Al2NP (space group R3m), +2% biaxial strain in the (0001) plane, other dimensions held
functional: PBE+D3(BJ)
E_strain: 9.446 meV atom⁻¹
mean in-plane stress (negative in compression): 4.953 GPa

ordered Cd0.5Hg0.5Te (space group P3m1), at a pressure of 4 GPa
functional: LDA
atomic volume: 31.1 A^3/atom

Cd3MnS4 (space group Pmm2)
functional: r2SCAN+rVV10
reciprocal of the direction-averaged inverse hole effective mass: 0.518 mₑ
maximum atom-resolved spin moment: 4.201 Bohr magnetons

titanium dioxide (space group P3_221), (0001) biaxial strain, ε = -1.6%
functional: Buckingham (force field)
remark: without LO-TO splitting
highest optical phonon frequency at Γ: 932 cm^-1
measured: unstrained TiO2 (rutile, P42/mnm): highest zone-centre phonon = 826 cm⁻¹ (Raman-active B2g mode)